Calculated properties

| crystal | system | method | remark | electronic reaction energy [eV] | reaction free energy with each gas at 1 bar (200 °C) [eV] | reaction free energy with each gas at 1 bar (300 °C) [eV] | reaction free energy with each gas at 1 bar (400 °C) [eV] |
|---|---|---|---|---|---|---|---|
| reaction Cu(P(CH3)3)Cp(g) + 1/2 CH3CH(CH3)OH(g) → Cu(s) + CpH(g) + P(CH3)3(g) + 1/2 CH3C(CH3)O(g) | - | optB88-vdW//rev-vdW-DF2 | this method missed its lab check, putting depositions too far uphill | -0.04 | -0.81 | -0.95 | -1.08 |
| reaction Ti(N(CH3)2)4(g) + 3 AlH3(N(CH3)3)(g) → Al3Ti(s) + 3 N(CH3)3(g) + 4 CH3NCH2(g) + 13/2 H2(g) | - | RPBE//rev-vdW-DF2 | this method missed its lab check, putting depositions too far uphill | 3.37 | -3.33 | -4.54 | -5.77 |
| the reaction 5 MoO2Cl2(g) + 3 SiCl4(g) + 21 H2(g) → Mo5Si3(s) + 22 HCl(g) + 10 H2O(g) | - | r2SCAN+rVV10//rev-vdW-DF2 | this method missed its lab check, putting depositions too far uphill | 7.73 | 6.45 | 5.80 | 5.18 |
| reaction 3 MoO2Cl2(g) + 4 NH3(g) → Mo(s) + 2 MoOCl3(g) + 2 H2(g) + 2 N2(g) + 4 H2O(g) | - | RPBE//rev-vdW-DF2 | this method missed its lab check, putting depositions too far uphill | 4.16 | 1.55 | 1.11 | 0.67 |
| the reaction 2 Co(s) + B2H6(g) → 2 CoB(s) + 3 H2(g) | - | optB88-vdW//rev-vdW-DF2 | not checked against measurements | -1.36 | -2.67 | -2.87 | -3.08 |
| reaction ScCl3(g) + 7 SiHCl3(g) → ScSi(s) + 6 SiCl4(g) + 7/2 H2(g) | - | r2SCAN+rVV10//rev-vdW-DF2 | this method missed its lab check, putting depositions too far uphill | 0.38 | 0.30 | 0.30 | 0.31 |
| reaction ZrF4(g) + 4 SiH2I2(g) → ZrSi2(s) + 2 SiF2(g) + 4 H2(g) + 8 I(g) | - | rev-vdW-DF2 | this method missed its lab check, putting depositions too far uphill | 16.11 | 11.51 | 10.58 | 9.65 |
| the reaction WOCl4(g) + 3/2 chd(g) → W(s) + 4/3 C6H6(g) + CO(g) + 4 HCl(g) | chd: 1,3-cyclohexadiene | rev-vdW-DF2 | this method missed its lab check, putting depositions too far uphill | 2.74 | -0.18 | -0.69 | -1.21 |
| reaction TiF4(g) + 37/12 SiH3CH3(g) → TiSi2(s) + 1/3 SiF3CH3(g) + 3/4 SiF4(g) + 13/4 H2(g) + 11/4 CH4(g) | - | optB88-vdW//rev-vdW-DF2 | this method missed its lab check, putting depositions too far uphill | -1.81 | -2.95 | -3.20 | -3.45 |
| reaction Pt(acac)2(g) + 6 HCOOH(g) → Pt(s) + 16 CO(g) + 13 H2(g) | acac: acetylacetonate | RPBE//rev-vdW-DF2 | this method missed its lab check, putting depositions too far uphill | 16.92 | -1.29 | -4.35 | -7.43 |
| reaction Co(acac)2(g) + 2 SiH3CH3(g) → CoSi2(s) + 2 CH3CCH(g) + C2H4(g) + 2 HCHO(g) + 2 CO(g) + 5 H2(g) | acac: acetylacetonate | optB88-vdW//rev-vdW-DF2 | this method missed its lab check, putting depositions too far uphill | 8.73 | 1.62 | 0.35 | -0.92 |
| reaction Mo(C6H6)2(g) + 2/3 Si3H8(g) → MoSi2(s) + C6H6(g) + 3 C2H2(g) + 8/3 H2(g) | - | rev-vdW-DF2 | this method missed its lab check, putting depositions too far uphill | 3.76 | 0.05 | -0.64 | -1.34 |
| reaction Ru(CH3)Cp(CO)2(g) + 23/4 NH3(g) → Ru(s) + 23/4 HCN(g) + 2 CO(g) + 37/4 H2(g) + 1/4 CH4(g) | - | optB88-vdW//rev-vdW-DF2 | this method missed its lab check, putting depositions too far uphill | 12.77 | 3.80 | 2.39 | 0.97 |
| reaction Ni(s) + Zn(C2H5)2(g) → NiZn(s) + 3/2 C(s) + 5/2 CH4(g) | - | optB88-vdW//rev-vdW-DF2 | this method missed its lab check, putting depositions too far uphill | -2.77 | -3.52 | -3.66 | -3.79 |
| reaction 5 TiF4(g) + 16 Si2Cl6(g) -> Ti5Si3(s) + 19 SiCl4(g) + 10 SiCl2F2(g), per formula unit of Ti5Si3 | - | r2SCAN+rVV10//rev-vdW-DF2 | this method missed its lab check, putting depositions too far uphill | -6.09 | -10.37 | -11.15 | -11.92 |
| the reaction TiBr4(g) + 3 SiH3N(CH3)2(g) → TiSi(s) + 3 HN(CH3)2(g) + 2 SiBr2(g) + 3 H2(g) | - | rev-vdW-DF2 | this method missed its lab check, putting depositions too far uphill | 3.50 | 1.08 | 0.58 | 0.09 |
| reaction Ni(iPr-amd)2(g) → Ni(s) + 2 CH3CH(CH3)NCHCH3(g) + 2 C2H2(g) + 2 HCN(g) + 3 H2(g) | iPr-amd: N,N'-diisopropylacetamidinate | RPBE//rev-vdW-DF2 | this method missed its lab check, putting depositions too far uphill | 7.41 | 0.29 | -0.95 | -2.19 |
| reaction Ir(acac)3(g) + 9 O3(g) → Ir(s) + 15 CO(g) + 21/2 H2(g) + 9 O2(g) | acac: acetylacetonate | RPBE//rev-vdW-DF2 | this method missed its lab check, putting depositions too far uphill | -14.01 | -33.94 | -37.49 | -41.03 |
| the reaction 9/2 [Cu(iPr-amd)]2(g) + 9 [Al(CH3)2Cl]2(g) → Cu9Al4(s) + 9 Al(iPr-amd)Cl2(g) + 5 Al(CH3)3(g) + 21 CH3(g) | iPr-amd: N,N'-diisopropylacetamidinate | RPBE//rev-vdW-DF2 | this method missed its lab check, putting depositions too far uphill | 24.24 | 6.09 | 2.78 | -0.48 |
| reaction Cu(P(CH3)3)(acac)(g) + 7 AlH(CH3)2(g) → CuAl2(s) + Al(acac)(CH3)2(g) + 4 Al(CH3)3(g) + P(CH3)3(g) + 7/2 H2(g) | acac: acetylacetonate | rev-vdW-DF2 | this method missed its lab check, putting depositions too far uphill | -5.98 | -5.90 | -5.91 | -5.92 |
| reaction Ni(EtCp)2(g) + 11/2 [AlH(CH3)2]2(g) → NiAl3(s) + 2 Al(EtCp)(CH3)2(g) + 6 Al(CH3)3(g) + 11/2 H2(g) | - | rev-vdW-DF2 | this method missed its lab check, putting depositions too far uphill | 0.48 | -4.53 | -5.49 | -6.45 |
| reaction Ru(Me-amd)2(CO)2(g) + Al(CH3CH(CH2)CH3)3(g) → RuAl(s) + 3 CH3C(CH2)CH3(g) + 4/3 CH3CCH(g) + 4 HCN(g) + 2 CO(g) + 35/6 H2(g) | Me-amd: N,N'-dimethylacetamidinate | r2SCAN+rVV10//rev-vdW-DF2 | this method missed its lab check, putting depositions too far uphill | 13.58 | 1.95 | -0.08 | -2.11 |
| reaction 3 Ni(Me-amd)2(g) + SiHCl3(g) → Ni3Si(s) + 6 CH3NCCH2(g) + 6 HCN(g) + 8 H2(g) + 3 HCl(g) | Me-amd: N,N'-dimethylacetamidinate | RPBE//rev-vdW-DF2 | this method missed its lab check, putting depositions too far uphill | 15.58 | -0.46 | -3.22 | -6.00 |
| reaction Ni(iPr-dad)2(g) + 2 SiH3N(CH3)2(g) → NiSi2(s) + 2 iPr-dad(g) + 2 CH3CN(g) + 6 H2(g) | iPr-dad: 1,4-diisopropyl-1,4-diazabutadiene | rev-vdW-DF2 | this method missed its lab check, putting depositions too far uphill | 2.96 | -2.54 | -3.49 | -4.45 |
| reaction 11/8 Mo5Si3(s) + MoO2Br2(g) → 21/8 Mo3Si(s) + SiO2(s) + 1/2 SiBr4(g) | - | r2SCAN+rVV10//rev-vdW-DF2 | this method missed its lab check, putting depositions too far uphill | -4.26 | -3.50 | -3.36 | -3.22 |
| reaction Hf(CH3O)(MeCp)2(CH3)(g) + SiCl4(g) → HfSi(s) + 2 cyclo[C(CH2)CHCHCHCH](g) + CO(g) + CH4(g) + 4 HCl(g) | - | RPBE//rev-vdW-DF2 | this method missed its lab check, putting depositions too far uphill | 7.09 | 2.36 | 1.50 | 0.65 |
| the reaction 2 Co(iPr-amd)2(g) + 11 Al(CH3)3(g) + 19/2 H2(g) → Co2Al9(s) + 2 AlH2(iPr-amd)(g) + 6 CH3CHCH2(g) + 4 HCN(g) + 27 CH4(g) | iPr-amd: N,N'-diisopropylacetamidinate | r2SCAN+rVV10//rev-vdW-DF2 | this method missed its lab check, putting depositions too far uphill | -12.54 | -20.46 | -22.23 | -23.90 |
| reaction TiF4(g) + 7/3 (CH3)2NNH2(g) → TiN(s) + 7/3 CH3NCH2(g) + 1/6 N2(g) + NH3(g) + 4 HF(g) | - | RPBE//rev-vdW-DF2 | this method missed its lab check, putting depositions too far uphill | 2.34 | -0.88 | -1.47 | -2.07 |
| reaction 2 Ni(dmap)2(g) + 13 Al(CH3)2Cl(g) → Ni2Al3(s) + 7/2 Al(dmap)(CH3)2(g) + 1/2 Al(dmap)Cl2(g) + 6 Al(CH3)Cl2(g) + 13/2 C2H2(g) + 13 H2(g) | dmap: 1-dimethylamino-2-propoxide | RPBE//rev-vdW-DF2 | this method missed its lab check, putting depositions too far uphill | 10.93 | 1.32 | -0.18 | -1.72 |
| reaction MoO2Br2(g) + 2 (CH3)2NNH2(g) → MoN(s) + Br2(g) + 2 HCN(g) + 2 CO(g) + 7 H2(g) + 1/2 N2(g) | - | r2SCAN+rVV10//rev-vdW-DF2 | this method missed its lab check, putting depositions too far uphill | 8.13 | 0.43 | -0.81 | -2.07 |
| the reaction ZrBr4(g) + 3 Al(CH3)3(g) → ZrAl3(s) + 5/2 C2H6(g) + 4 CH3Br(g) | - | optB88-vdW//rev-vdW-DF2 | this method missed its lab check, putting depositions too far uphill | 3.09 | 2.84 | 2.74 | 2.66 |
| reaction SiH(CH3)3(g) → SiC(s) + H2(g) + 2 CH4(g) | - | r2SCAN+rVV10//rev-vdW-DF2 | not checked against measurements | -0.39 | -1.49 | -1.69 | -1.88 |